DFT results

Within PET-OMat-S (machine-learned potential), InAlPSb [P3m1] (-1% biaxial strain in the (10-10) plane) is found to have an energy relative to the unstrained cell of 1.587 meV/atom and a mean in-plane stress, positive in tension of -0.923 GPa.
Within SevenNet-0 (machine-learned potential), Mg₂ZnO₃ [P-3m1, no. 164] (+1% uniaxial strain parallel to [0001]) is found to have an energy relative to the unstrained cell of 0.723 meV/atom and a uniaxial stress, positive in tension of 2.376 GPa.
Within GGA-PBEsol, CdInAlO₄ [R3m, no. 160] (+1.6% equibiaxial strain in (11-20), other strain components zero) is found to have an energy relative to the unstrained cell of 6.706 meV/atom and a mean in-plane stress, positive in tension of 5.645 GPa.
Within PET-OMat-S (machine-learned potential), ordered Sn₀.₅Si₀.₅O₂ [Cmmm, no. 65] (biaxially strained by +0.75% in the (001) plane) is found to have an energy relative to the unstrained cell of 1.277 meV/atom and a mean in-plane stress, positive in tension of 2.645 GPa.
Within GGA-PBE, Ti₃AlN [Pm-3m, no. 221] (-1.5% uniaxial strain parallel to [110]) is found to have an energy relative to the unstrained cell of 0.582 meV/atom and a uniaxial stress, positive in tension of -1.882 GPa.
half-Heusler ZrNiSn [F-43m] (+1% biaxial strain in the (001) plane) was studied in PET-MAD-S 1.6 (machine-learned potential), where its energy relative to the unstrained cell equals 2.929 meV/atom and its mean in-plane stress, positive in tension equals 2.457 GPa.
Within rigid-ion Morse (force field), BaSrTi₂O₆ (BST50) [Cm, no. 8] (+0.5% uniaxial strain parallel to [100]) (remark: doubtful) is found to have an energy relative to the unstrained cell of 0.245 meV/atom and a uniaxial stress, positive in tension of 1.227 GPa.
Within PET-MAD-S 1.6 (machine-learned potential), V₆CN₅ [P2/m, no. 10] (biaxially strained by +1% in the (001) plane) is found to have an energy relative to the unstrained cell of 1.978 meV/atom and a mean in-plane stress, positive in tension of 3.588 GPa.
Ba₂SnTiO₆ [Amm2, no. 38] (+1.5% uniaxial strain parallel to [010]) was studied in PET-OMat-S (machine-learned potential), where its energy relative to the unstrained cell equals 1.804 meV/atom and its uniaxial stress, positive in tension equals 2.695 GPa.
Within MACE-MPA-0 (machine-learned potential), HfZr₂NbO₈ [I-4, no. 82] (-1% uniaxial strain parallel to [001]) is found to have an energy relative to the unstrained cell of 1.064 meV/atom and a uniaxial stress, positive in tension of -3.014 GPa.
Within r²SCAN, Be [P63/mmc] (+1.6% biaxial strain in the (0001) plane) (remark: doubtful) is found to have an energy relative to the unstrained cell of 4.288 meV/atom.
thenardite-type silver sulfate (biaxially strained by -3% in the (100) plane) was studied in GGA-PBEsol, where its energy relative to the unstrained cell equals 6.263 meV/atom and its mean in-plane stress, positive in tension equals -2.354 GPa.